First-principles data

Calculations on a random alloy of ZnV0.5Rh1.5O4 (Fd-3m) with r²SCAN+U yield a mean V–O NN distance of 2.03 Å and a mean Rh–O NN distance of 2.05 Å.